DFT results

crystal	case	theory	remark	result
gas-phase reaction RuO4 + SiH(OSiH3)3 → RuH(O)3(OSi(OSiH3)3)	second reactant: a molecular model of a hydride; surface modeled: silica	ωB97X-D3(BJ)	-	atomic charge of Ru in the first reactant from Hirshfeld population analysis 1.07 e; d(Si–H) of the reacting bond in the second reactant 1.47 Å; MBO of the reacting Si–H bond in reactant 2 0.97; partial atomic charge (Hirshfeld) on the reacting silicon of the second reactant 0.56 e
pristine Ru(0001)	Cl atom (in Cl4Ta; bonded to Ta) of the adsorbed product of the step TaCl5 → TaCl4* + Cl*, adsorbed at an areal density of 0.99/nm²	RPBE ΔSCF on r2SCAN+rVV10 geometries	not checked against measurements; the product may have lower forms	Cl 2p3/2 BE shift (adsorbate-free surface's work function added, ref. average of the inequivalent Ta-bonded Cl atoms in TaCl5 gas) -2.47 eV
amorphous indium gallium oxide with an atomic In:Ga ratio of 1:2	O atom (bonded to 1 In and 2 Ga; 2.60 Å from the defect) at interstitial H (charge +1; as a hydroxyl; nearest metals Ga at 2.4 Å, Ga at 2.5 Å, In at 2.6 Å, In at 2.9 Å and In at 3.1 Å)	r²SCAN	such values missed their lab check; a learned potential made the glass	NQCC C_Q for ¹⁷O 6.13 MHz; EFG asymmetry parameter η 0.09
the gas-phase reaction MoO2Br2 + Si(NH2)(OSiH3)3 → MoO2(NHSi(OSiH3)3)Br + HBr	second reactant: a molecular model of an amino group on oxide; surface modeled: silicon oxynitride	ωB97X-D3(BJ)	-	length of the new molybdenum–nitrogen bond in the first reaction product 1.92 Å; BO_Mayer(Mo–N) of the new bond in product 1 1.01; Hirshfeld charge of Mo in the first product 0.88 e; r_H–Br (new bond in product 2) 1.42 Å; Mayer bond order of the new H-Br bond in the second product 0.99